Simulation summary

Q: What does r2SCAN give for Cu$_3$W$_2$O$_8$ (copper tungsten oxide) (space group P$\bar{1}$)?
A: The density is 7.44 g/cm³, the energy above competing phases is 18 meV/atom and the cohesive energy is 5.52 eV/atom.